First-principles data

surface reaction Al(C2H5)F_ads → AlF_ads + C2H5_ads on Ni2Al3(10-11), Al termination | r2SCAN+rVV10//rev-vdW-DF2 (remark: the same calculation in rev-vdW-DF2 missed its lab check; the barrier may be too low, as DFT didn't follow the whole path) | activation energy (Ea) relative to the adsorbed reactant state: 0.44 eV
bare AlSb(110), reaction InCH3(g) → InCH3* (adsorption of a growth species), 1.61 nm² surface cell | r2SCAN+rVV10 (remark: not checked against measurements) | adsorption energy E(surface + adsorbate) − E(surface) − E(free adsorbate): -1.90 eV